Calculated properties

* Sc4C2S (space group Cmcm): r²SCAN number of interstitial electrons per formula unit 0.10
* Bi1 Mg14 Zr1 (space group P-6m2): r²SCAN number of interstitial electrons per formula unit 0.18